Relaxed structures from a DFT study of Ni(CH3NC(CH3)NCH2) adsorbed on Ni/Si-terminated NiSi(010) (axes b < a < c)

They can include metastable forms and reference structures, such as a clean host or a free molecule. Learned potentials proposed many of the starting structures, and made any amorphous part.

A slab (C4H8N2Ni41Si40), relaxed in rev-vdW-DF2 with the first 32 atoms held:
95
Lattice="11.2008 0 0 -5.6004 10.3126 0 0 0 25" pbc="T T F"
Ni 1.742 0.04 6
Ni 7.342 0.04 6
Si -0.473 0.931 6
Si 5.128 0.931 6
Ni 1.058 2.618 6
Ni 6.659 2.618 6
Si 3.273 3.509 6
Si 8.873 3.509 6
Ni 1.742 5.196 6
Ni 7.343 5.196 6
Si -0.473 6.087 6
Si 5.128 6.087 6
Ni 1.058 7.774 6
Ni 6.659 7.774 6
Si -2.328 8.666 6
Si 3.273 8.666 6
Si 2.328 1.647 7.682
Si 7.928 1.647 7.682
Ni -1.058 2.538 7.682
Ni 4.542 2.538 7.682
Si 0.473 4.225 7.682
Si 6.073 4.225 7.682
Ni -1.742 5.117 7.682
Ni 3.858 5.117 7.682
Si -3.273 6.803 7.682
Si 2.328 6.803 7.682
Ni -1.058 7.695 7.682
Ni 4.542 7.695 7.682
Si 0.473 9.382 7.682
Si 6.073 9.382 7.682
Ni -1.742 10.273 7.682
Ni 3.858 10.273 7.682
Ni 7.339 0.061 9.345
Ni 1.048 2.63 9.343
Si 3.247 3.507 9.329
Si 5.151 6.097 9.334
Si 3.24 8.693 9.324
Ni 1.757 0.043 9.352
Si 5.128 0.909 9.355
Si -0.485 0.97 9.359
Ni 6.659 2.624 9.358
Si 8.875 3.519 9.365
Ni 1.728 5.2 9.382
Ni 7.352 5.206 9.373
Si -0.48 6.084 9.382
Ni 1.04 7.784 9.366
Ni 6.682 7.791 9.379
Si -2.307 8.669 9.366
Ni 4.521 7.726 10.929
Ni 9.467 0 11.035
Si 2.375 1.634 10.994
Ni 4.535 2.511 10.963
Si 0.479 4.162 11.048
Si 6 4.237 10.995
Ni 3.846 5.112 10.977
Si 2.372 6.806 11.008
Si 0.469 9.388 11.043
Si 6.026 9.433 10.988
Si 7.895 1.632 11.054
Ni -1.109 2.547 11.082
Ni -1.732 5.122 11.076
Si -3.22 6.823 11.055
Ni -1.063 7.692 11.085
Ni -1.708 10.243 11.097
Ni 1.733 0.071 12.532
Ni 1.759 5.199 12.547
Ni 7.204 5.293 12.524
Ni 1.168 7.834 12.518
Ni 6.59 7.839 12.455
Ni 7.344 0.06 12.597
Ni 1.211 2.582 12.616
Ni 6.541 2.662 12.55
Si 8.584 3.526 12.632
Si -0.367 0.932 12.7
Si 5.184 0.89 12.719
Si 3.298 3.478 12.671
Si 5.078 6.144 12.658
Si 3.287 8.651 12.682
Si -0.412 6.244 12.785
Si -2.442 8.634 12.755
Ni -0.578 4.045 13.218
N -1.22 6.693 14.35
C -1.738 8.056 14.474
H -0.96 8.761 14.821
N -0.951 4.524 15.033
H -2.584 8.094 15.178
C -1.287 5.765 15.338
H -0.633 2.54 15.593
C -0.974 3.475 16.051
H 9.208 3.312 16.443
H -2.849 6.205 16.741
C -1.746 6.176 16.706
H -0.298 3.705 16.891
H -1.379 7.18 16.954
H -1.406 5.474 17.473

A slab (C4H8N2Ni41Si40), relaxed in rev-vdW-DF2 with the first 32 atoms held:
95
Lattice="11.2008 0 0 -5.6004 10.3126 0 0 0 25" pbc="T T F"
Ni 1.742 0.04 6
Ni 7.342 0.04 6
Si -0.473 0.931 6
Si 5.128 0.931 6
Ni 1.058 2.618 6
Ni 6.659 2.618 6
Si 3.273 3.509 6
Si 8.873 3.509 6
Ni 1.742 5.196 6
Ni 7.343 5.196 6
Si -0.473 6.087 6
Si 5.128 6.087 6
Ni 1.058 7.774 6
Ni 6.659 7.774 6
Si -2.328 8.666 6
Si 3.273 8.666 6
Si 2.328 1.647 7.682
Si 7.928 1.647 7.682
Ni -1.058 2.538 7.682
Ni 4.542 2.538 7.682
Si 0.473 4.225 7.682
Si 6.073 4.225 7.682
Ni -1.742 5.117 7.682
Ni 3.858 5.117 7.682
Si -3.273 6.803 7.682
Si 2.328 6.803 7.682
Ni -1.058 7.695 7.682
Ni 4.542 7.695 7.682
Si 0.473 9.382 7.682
Si 6.073 9.382 7.682
Ni -1.742 10.273 7.682
Ni 3.858 10.273 7.682
Ni 7.368 0.043 9.345
Si -0.47 0.942 9.337
Si 5.184 0.923 9.294
Ni 1.037 2.631 9.341
Ni 6.67 2.649 9.338
Si 3.223 3.537 9.299
Si -2.344 8.646 9.345
Ni 1.724 0.047 9.396
Si 8.878 3.538 9.355
Ni 1.727 5.212 9.385
Ni 7.35 5.215 9.353
Si -0.473 6.058 9.383
Si 5.107 6.136 9.366
Ni 1.061 7.771 9.393
Ni 6.658 7.779 9.369
Si 3.277 8.651 9.375
Ni 4.538 2.553 10.849
Ni -1.725 10.27 10.909
Si 7.9 1.649 11.036
Si 2.373 1.721 11.02
Ni -1.114 2.522 11.042
Si 6.021 4.268 10.982
Ni 3.852 5.136 11.003
Si -3.226 6.765 11.038
Ni -1.044 7.658 11.048
Si 0.413 9.399 10.988
Ni 3.863 10.299 11.013
Si 0.54 4.105 11.092
Ni -1.692 5.088 11.116
Si 2.321 6.796 11.091
Si 6.053 9.333 11.053
Ni 4.464 7.732 11.152
Ni 1.874 0.056 12.443
Ni 7.144 0.159 12.534
Si -0.24 0.926 12.502
Ni 6.48 2.653 12.512
Ni 6.679 7.765 12.548
Ni 1.815 5.155 12.604
Ni 7.235 5.249 12.575
Ni 1.124 7.92 12.581
Si 4.965 0.947 12.69
Si 3.438 3.442 12.685
Si 8.569 3.468 12.667
Si 5.123 6.083 12.709
Si -2.383 8.592 12.674
Ni 1.297 2.58 12.847
Si -0.301 6.193 12.753
Si 3.222 8.931 12.802
Ni -0.574 4.022 13.193
N 10.305 0.685 14.162
C 3.992 9.735 14.457
N 0.196 2.692 14.636
H 4.667 9.031 14.974
C -0.533 1.62 15.057
H 3.12 9.924 15.105
H 1.459 4.25 15.248
C 0.813 3.498 15.712
H 0.056 4.027 16.314
H 1.431 2.871 16.376
C 10.318 1.453 16.503
H 9.564 0.672 16.643
H -1.259 2.394 16.925
H 0.012 1.168 17.08

A slab (C4H8N2Ni41Si40), relaxed in rev-vdW-DF2 with the first 32 atoms held:
95
Lattice="11.2008 0 0 -5.6004 10.3126 0 0 0 25" pbc="T T F"
Ni 1.742 0.04 6
Ni 7.342 0.04 6
Si -0.473 0.931 6
Si 5.128 0.931 6
Ni 1.058 2.618 6
Ni 6.659 2.618 6
Si 3.273 3.509 6
Si 8.873 3.509 6
Ni 1.742 5.196 6
Ni 7.343 5.196 6
Si -0.473 6.087 6
Si 5.128 6.087 6
Ni 1.058 7.774 6
Ni 6.659 7.774 6
Si -2.328 8.666 6
Si 3.273 8.666 6
Si 2.328 1.647 7.682
Si 7.928 1.647 7.682
Ni -1.058 2.538 7.682
Ni 4.542 2.538 7.682
Si 0.473 4.225 7.682
Si 6.073 4.225 7.682
Ni -1.742 5.117 7.682
Ni 3.858 5.117 7.682
Si -3.273 6.803 7.682
Si 2.328 6.803 7.682
Ni -1.058 7.695 7.682
Ni 4.542 7.695 7.682
Si 0.473 9.382 7.682
Si 6.073 9.382 7.682
Ni -1.742 10.273 7.682
Ni 3.858 10.273 7.682
Ni 1.765 0.039 9.349
Si -0.409 0.911 9.29
Ni 1.078 2.647 9.338
Ni 6.632 2.631 9.344
Si 8.82 3.54 9.287
Ni 7.322 0.031 9.389
Si 5.124 0.941 9.35
Si 3.279 3.538 9.353
Ni 1.756 5.217 9.357
Ni 7.325 5.222 9.375
Si -0.486 6.145 9.361
Si 5.116 6.067 9.392
Ni 1.06 7.788 9.383
Ni 6.661 7.772 9.394
Si 3.261 8.631 9.351
Si -2.32 8.66 9.378
Ni -1.047 2.543 10.814
Si 8.021 1.686 10.942
Ni 3.875 10.246 10.909
Si 2.291 1.635 11.039
Ni 4.485 2.53 11.038
Si 0.408 4.275 10.969
Ni -1.752 5.138 10.972
Si 2.369 6.77 11.05
Si 6.019 9.378 11.003
Ni -1.735 10.31 11.041
Si 6.107 4.154 11.067
Ni 3.908 5.085 11.149
Si -3.273 6.805 11.091
Ni 4.549 7.648 11.084
Ni -1.133 7.744 11.142
Si 0.432 9.383 11.087
Ni 7.451 0.117 12.472
Ni 1.53 0.152 12.548
Ni 0.85 2.651 12.501
Ni 1.059 7.778 12.542
Si 5.308 1.02 12.612
Ni 6.932 2.63 12.619
Si 2.932 3.47 12.634
Ni 7.436 5.137 12.592
Ni 1.615 5.255 12.567
Ni 6.714 7.887 12.595
Si 10.546 0.94 12.694
Si 9.086 3.432 12.685
Si -0.499 6.078 12.697
Si 3.183 8.629 12.667
Si 5.322 6.112 12.767
Si -2.393 8.916 12.801
Ni 4.986 3.883 13.255
N 4.539 0.711 14.211
C -1.549 9.645 14.444
H -0.727 8.985 14.777
N 5.037 2.877 14.953
C 4.691 1.624 15.218
H -2.331 9.639 15.218
H 5.772 4.701 15.666
C 5.334 3.784 16.072
C 4.442 1.137 16.62
H 4.418 4.06 16.622
H 4.957 0.183 16.794
H 3.363 0.958 16.762
H 6.063 3.348 16.774
H 4.762 1.857 17.376
